amorphous In-Zn-O with In:Zn = 1:5, Zn atom (bonded to 4 O; 3.19 Å from the defect) at an O vacancy holding one H (charge -1; as H on metal; the missing O was bonded to 2 In and 2 Zn; nearest metals Zn at 1.8 Å, In at 2.3 Å, In at 2.4 Å, Zn at 2.7 Å and Zn at 3.6 Å) | r2SCAN (remark: not checked against measurements; a learned potential made the glass; it may ionize in a larger cell; metals trap two of the electrons, and in HSE06 such forms are almost never as stable as charge +1; without the cell's charged background, about 0.2 eV higher per unit of positive charge; with the core hole its sign may differ) | initial-state Zn 1s core-level binding energy shift relative to the Zn average in the defect-free film: 0.24 eV | initial-state ΔBE(Zn 1s) vs. the same atom without the defect: 0.01 eV
amorphous In-Zn-O with In:Zn = 1:2, Zn atom (bonded to 4 O; 2.48 Å from the defect) at interstitial H (charge -1; as a hydroxyl; nearest metals Zn at 2.2 Å, Zn at 2.4 Å, Zn at 2.5 Å, Zn at 2.5 Å and Zn at 2.6 Å) | r2SCAN (remark: not checked against measurements; a learned potential made the glass; it may ionize in a larger cell; metals trap two of the electrons, and in HSE06 such forms are almost never as stable as charge +1; includes a lasting rearrangement of the glass; without the cell's charged background, about 0.2 eV higher per unit of positive charge; with the core hole its sign may differ) | initial-state Zn 1s core-level binding energy shift relative to the Zn average in the defect-free film: 0.08 eV | initial-state ΔBE(Zn 1s) vs. the same atom without the defect: 0.13 eV
amorphous In-Ga-Zn oxide (In:Ga:Zn = 1:3:6), Zn atom (bonded to 4 O; 3.82 Å from the defect) at an O vacancy with one H 4.2 Å away (charge -1; as H on metal; the missing O was bonded to 1 Ga and 3 Zn; the metals nearest to the vacant site are Zn at 1.4 Å, Zn at 1.4 Å, Zn at 1.6 Å, Zn at 3.4 Å and Zn at 3.4 Å) | r2SCAN (remark: not checked against measurements; a learned potential made the glass; metals trap two of the electrons, and in HSE06 such forms are almost never as stable as charge +1; without the cell's charged background, about 0.2 eV higher per unit of positive charge; with the core hole its sign may differ) | initial-state Zn 1s core-level binding energy shift relative to the Zn average in the defect-free film: -0.08 eV | initial-state ΔBE(Zn 1s) vs. the same atom without the defect: -0.01 eV
low-density a-InGaZnO4 model with ρ = 5.53 g·cm⁻³, Zn atom (bonded to 4 O; 3.23 Å from the defect) at an O vacancy with one H 2.7 Å away (charge -1; as H on metal; the missing O was bonded to 2 In and 1 Zn; the metals nearest to the vacant site are Zn at 1.7 Å, In at 1.7 Å, In at 2.3 Å, Zn at 3.2 Å and In at 3.3 Å) | r2SCAN (remark: not checked against measurements; a learned potential made the glass; metals trap two of the electrons, and in HSE06 such forms are almost never as stable as charge +1; without the cell's charged background, about 0.2 eV higher per unit of positive charge; with the core hole its sign may differ) | initial-state Zn 1s core-level binding energy shift relative to the Zn average in the defect-free film: 0.01 eV | initial-state ΔBE(Zn 1s) vs. the same atom without the defect: -0.12 eV
amorphous Ga-Zn oxide (Ga:Zn = 2:1), Zn atom (bonded to 4 O; 3.97 Å from the defect) at interstitial H (charge -1; as a hydroxyl; nearest metals Ga at 2.5 Å, Zn at 2.5 Å, Zn at 2.5 Å, Ga at 3.0 Å and Ga at 3.0 Å) | r2SCAN (remark: not checked against measurements; a learned potential made the glass; metals trap two of the electrons; includes a lasting rearrangement of the glass; without the cell's charged background, about 0.2 eV higher per unit of positive charge; with the core hole its sign may differ) | initial-state Zn 1s core-level binding energy shift relative to the Zn average in the defect-free film: 0.21 eV | initial-state ΔBE(Zn 1s) vs. the same atom without the defect: 0.17 eV
amorphous In-Ga-Zn oxide (In:Ga:Zn = 2:1:2), Zn atom (neighbours O at 1.90, 1.95, 2.00 and 2.02 Å; nearest metal Zn at 3.06 Å; 2.7 Å from the defect) at an O vacancy (charge +2; the missing O was bonded to 1 In, 1 Ga and 1 Zn; nearest metals Zn at 2.7 Å, Zn at 2.7 Å, Ga at 2.8 Å, In at 3.1 Å and Ga at 3.6 Å) | r2SCAN (remark: not checked against measurements; a learned potential made the glass; includes a lasting rearrangement of the glass; without the cell's charged background, about 0.2 eV higher per unit of positive charge; with the core hole its sign may differ) | initial-state Zn 1s core-level binding energy shift relative to the Zn average in the defect-free film: 0.06 eV | initial-state ΔBE(Zn 1s) vs. the same atom without the defect: -0.68 eV
amorphous In-Zn-O with In:Zn = 1:1, Zn atom (bonded to 5 O; 3.96 Å from the defect) at interstitial H (charge -1; as H on metal; nearest metals Zn at 1.6 Å, Zn at 1.7 Å, In at 3.3 Å, Zn at 3.5 Å and In at 3.6 Å) | r2SCAN (remark: not checked against measurements; a learned potential made the glass; usually not the lowest form at this charge; without the cell's charged background, about 0.2 eV higher per unit of positive charge; with the core hole its sign may differ) | initial-state Zn 1s core-level binding energy shift relative to the Zn average in the defect-free film: -0.36 eV | initial-state ΔBE(Zn 1s) vs. the same atom without the defect: -0.04 eV